VSn (space group P6/mmm) was studied in GGA-PBEsol, where its formation energy equals -0.11 eV atom⁻¹.